Calculated properties

- Sc-Ni-Al compound ScNi$_{2}$Al$_{5}$ (Immm): MACE-MPA-0 (machine-learned potential) bulk modulus B 99 GPa
- W-Co-Ga compound WCo$_{4}$Ga$_{3}$ (P4/mmm): PBEsol bulk modulus B 226 GPa